Simulation summary

r2SCAN+rVV10//rev-vdW-DF2 gives the Cl-transfer step from adsorbed RuCl3 to the Ru(0001) surface, RuCl3* → RuCl2* + Cl* (remark: the same calculation in rev-vdW-DF2 missed its lab check; no saddle, as the path falls straight to the products; the top lies below the separated reactants or products) an energy of the highest point on the proposed path relative to the adsorbed reactant of -0.12 eV.

HSE06 on r2SCAN geometries predicts that a Ga atom (bonded to 4 O; 3.22 Å from the defect) at interstitial H (charge -1; as H on metal; nearest metals In at 1.7 Å, Ga at 2.3 Å, In at 3.0 Å, Ga at 3.2 Å and Ga at 3.2 Å) in amorphous In-Ga-O with In:Ga = 3:1 (remark: such values missed their lab check; a learned potential made the glass; the structure isn't a minimum in HSE06; usually not the lowest form at this charge; includes a lasting rearrangement of the glass) has a nuclear quadrupole coupling constant C_Q of ⁷¹Ga of 27.8 MHz.

DD-PBE0 on HSE06 geometries predicts that Ir on Si's site in alpha-quartz SiO2 (space group P3221) (charge -3, spin 1, about C1 symmetry) (remark: the ground state is unsure) has an integrated spin density summed over all Ir sites of 1.56 electrons, an integrated spin density summed over all O sites of 0.43 electrons and an integrated spin density summed over all Si sites of 0.00 electrons.

r2SCAN+rVV10 gives a shorted capacitor of wurtzite Al0.86Sc0.14N (0001) between Ru(0001) electrodes (8 cation planes thick, ordered alloy with zigzag chains of the rarer cation, hcp Ru strained to fit the film, abrupt single-domain model, at the interface that the polarization points away from) (remark: not checked against measurements) a N_contacts/A for Sc(film)–Ru(electrode) of 6.6 per nm², a closest Sc(film)···Ru(electrode) contact of 2.82 Å and an average contact length d_avg from scandium in the film to ruthenium in the electrode of 3.19 Å.

r²SCAN predicts that an excess Hf atom in non-crystalline Ti37Al27C36 (relaxed from the largest voids, mean over sites) (remark: this method missed its lab check; a learned potential made the glass; single hops understate the barrier to diffusion) has a minimum single-hop barrier of 1.92 eV and a formation energy of the saddle-point configuration of the lowest-barrier hop, with μ_Hf = E(bulk Hf) of 1.55 eV.

detailed balance with unit sticking on rev-vdW-DF2 gives HI adsorbate on Ru/Si-terminated RuSi(110) in the CsCl structure (remark: this method missed its lab check on binding energies) a log10(kd/s⁻¹) for desorption at 200 °C of 9.2, a log10(kd/s⁻¹) for desorption at 300 °C of 10.1 and a log10(kd/s⁻¹) for desorption at 400 °C of 10.7.

r2SCAN+rVV10 predicts that one Ti adatom on unsupported graphene with a tri-vacancy (remark: this method missed its lab check) has a binding strength at the deepest site, measured from the isolated atom (positive if bound) of 8.16 eV, a relative energy of the deepest site (zero: Ti atom in its bulk) of -3.29 eV and an energy of the lowest-energy site referenced to the adatom on the pristine sheet of -6.67 eV.

HSE06 predicts that a Ga vacancy adjacent to an Al-for-Ga substitution in GaN (gallium nitride) (charge -2, spin 1/2, about C1 symmetry, nucleus: N with 4 Ga at 1.95 to 1.97 Å, 2.97 Å from the atom with the most spin) has a ¹⁴N principal hyperfine coupling constant (smallest in magnitude) of 3.07 MHz, a principal component of A(¹⁴N) with the second-largest magnitude of 3.07 MHz, a principal ¹⁴N hyperfine coupling constant of largest magnitude of 8.96 MHz and a core contribution to A_iso(¹⁴N) of -1.82 MHz.